{"compound": "Ta₆AlGe", "space_group": "Pm-3", "system": "neutral Cᵢ center, 32 atoms per supercell, pure elements as reference", "method": "OFR2", "remark": "doubtful: it includes the strain energy of another functional's geometry", "formation energy [eV]": 0.80}
{"compound": "FeGe2", "space_group": "P42/mnm", "system": "neutral C interstitial, 24-atom cell, Ge-rich", "method": "AM05", "remark": "doubtful: it includes the strain energy of another functional's geometry", "formation energy [eV]": 2.94}
{"compound": "RuCoCu₂Al₆", "space_group": "P3m1", "system": "neutral V_Cu center (next to 8 Al and 3 Ru), 40 atoms per supercell, pure elements as reference", "method": "AM05", "remark": "doubtful: it includes the strain energy of another functional's geometry", "formation energy [eV]": 1.65}
{"compound": "Ba₂MgAg₂", "space_group": "P4/mbm", "system": "neutral V_Ag center, 30 atoms per supercell, pure elements as reference", "method": "hybrid DFT (HSE06)", "remark": "doubtful: it includes the strain energy of another functional's geometry", "formation energy [eV]": 0.42}
{"compound": "Y4Sc3InN8", "space_group": "P2/m", "system": "neutral Sc vacancy (site 1 of 2), 32-atom cell, from the pure elements", "method": "r2SCAN+D3(BJ)", "formation energy [eV]": 10.56}
{"compound": "Sc₃FeIn₃Ge₂", "space_group": "P31m", "system": "neutral In_Sc center, 27 atoms per supercell, pure elements as reference", "method": "vdW-DF2", "remark": "doubtful: it includes the strain energy of another functional's geometry", "formation energy [eV]": 2.56}
{"compound": "TiSn3S5Se3", "space_group": "P1", "system": "neutral Sn vacancy (site 1 of 3), 24-atom cell, from the pure elements", "method": "optB86b-vdW", "remark": "doubtful: it includes the strain energy of another functional's geometry", "formation energy [eV]": 2.88}
{"compound": "Y₈SiAs₄S₃", "space_group": "R-3m", "system": "neutral V_As center (site 1 of 2), 32 atoms per supercell, pure elements as reference", "method": "DFT (PBEsol)", "formation energy [eV]": 3.52}
{"compound": "In₅AlAs₃Sb₃", "space_group": "P3m1", "system": "neutral Sb_As center (site 2 of 3), 36 atoms per supercell, pure elements as reference", "method": "vdW-DF2", "remark": "doubtful: it includes the strain energy of another functional's geometry", "formation energy [eV]": 0.62}
{"compound": "Zr₄NiCu", "space_group": "P4/mcc", "system": "neutral V_Zr center, 24 atoms per supercell, pure elements as reference", "method": "DFT (r2SCAN)", "formation energy [eV]": 2.49}
{"compound": "CsIn5S8", "space_group": "C2/m", "system": "neutral In vacancy (site 2 of 3), 28-atom cell, from the pure elements", "method": "r2SCAN+D3(BJ)", "formation energy [eV]": 4.50}
{"compound": "NbMoCo₄", "space_group": "R-3m", "system": "neutral Co_Nb center, 36 atoms per supercell, pure elements as reference", "method": "hybrid DFT (HSE06)", "remark": "doubtful: it includes the strain energy of another functional's geometry", "formation energy [eV]": -1.40}